Simulation summary

crystal, symmetry, functional, bulk modulus [GPa], measured
tetragonal tantalum, P4_2/mnm, r2SCAN, 205, "Ta (bcc, Im-3m): bulk modulus = 191 GPa"
tetragonal Fe5Al6, I4/mmm, r2SCAN+rVV10, 126, -